First-principles data

[MACE-MPA-0 (machine-learned potential)] In2 O1 Sn1 (space group P63/mmc): compression modulus = 51 GPa
[rVV10] Hf2 S5 Se1 V1 (space group Cm), pressure: 3 GPa: average volume per atom = 20.3 Å³ per atom